DFT results

r2SCAN predicts that a neutral Mg vacancy (V$_{Mg}$) in Mg$_{2}$NiAl$_{3}$ intermetallic (P6$_{3}$/mmc) (36-site supercell) has a mean density of states in a window of roughly ±0.4 eV centred on E$_{F}$ of 0.312 states/eV per atom.

r2SCAN+rVV10 gives a (100)-oriented surface of barium manganese iron phosphide BaMnFeP$_{2}$ (I$\bar{4}$m2) (d$_{slab}$ = 3.8 Å) a magnetization M of 1.3 μB per atom.

HSE06 predicts that substitutional C on the Si site (C$_{Si}$) in zircon-type ZrSiO$_{4}$ (dopant: C, 25%) has a computed widest DOS gap near the Fermi level E$_{F}$ of 5.997 eV and a computed energy gap between occupied and unoccupied states of 5.997 eV. In the lab, undoped ZrSiO4 (body-centred tetragonal, I41/amd) shows a band gap of 6.5 eV (approximate).

r2SCAN gives Sr$_{4}$PBiO (I4mm) a length of lattice vector a of 4.892 Å and a lattice constant c of 17.26 Å.

r2SCAN+D3(BJ)-ATM gives As substituting for S (site 2 of 3) in Ag2CdGeS4 (Pmn21) (1 in 16) a total magnetic moment per cell of 1 μB and a largest local magnetic moment (spin contribution) of 0.293 μB.

r2SCAN+D3(BJ) gives a neutral O vacancy (Vac$_{O}$) (site 1 of 7) in Sr$_{2}$V$_{2}$O$_{7}$ (strontium pyrovanadate) (P$\bar{1}$) (44 atoms per supercell, pure elements as reference) (remark: doubtful: it includes the strain energy of another functional's geometry) an energy of formation of 4.4 eV.

HSE06 gives a neutral Bi vacancy in Ti3Bi (C2) (32-atom cell) a mean density of states in a window of roughly ±0.4 eV centred on E$_{F}$ of 0.668 states/eV per atom.

MS-B86bl predicts that P substituting for C (site 2 of 2) in Si7C (Cm) (1 in 4) has a mean density of states in a window of roughly ±0.4 eV centred on E$_{F}$ of 0.097 states/eV per atom.

r2SCAN predicts that substitutional Y on the W site (Y$_{W}$) (site 2 of 2) in monoclinic tungsten trioxide (P2$_{1}$/c) (sublattice concentration 1/8) (remark: doubtful) has a total magnetic moment per cell of 3 μB.

rev-vdW-DF2 predicts that a neutral Rh vacancy (V$_{Rh}$) (8-fold site) in RuRh$_{2}$NiAl$_{4}$ intermetallic (P4mm) (32-site supercell) has a mean density of states in a window of roughly ±0.4 eV centred on E$_{F}$ of 0.364 states/eV per atom.

Hartree-Fock gives Zn3HgGe2Te8 (C2) a computed band-gap energy of 5.7 eV.

r2SCAN predicts that substitutional Bi on the Mg site (Bi$_{Mg}$) in gamma-magnesium orthosilicate (dopant: Bi, 6.25%) has a computed widest DOS gap near the Fermi level E$_{F}$ of 2.353 eV and a computed energy gap between occupied and unoccupied states of 1.249 eV. As measured, undoped Mg2SiO4 (forsterite, Pnma) has a band gap of 8.4 eV (single crystal).

vdW-DF3-opt1 gives the copper molybdenum nitride CuMo$_{7}$N$_{8}$ (P3m1) (pair in the close arrangement) a mean density of states in a window of roughly ±0.4 eV centred on E$_{F}$ of 0.380 states/eV per atom.

r2SCAN gives a neutral Mo-on-W antisite in Cr2WMoC4 (Pmm2) (32-atom cell, from the pure elements) an energy of formation of 0.0 eV.

MACE-MPA-0 (machine-learned potential) gives the manganese gallium boride MnGaB (Cmmm) an incompressibility of 159 GPa.

HSE06 gives Pb substituting for In in InAu5Sb2 (P21/m) (1 in 4) a substitutional energy of 0.1 eV.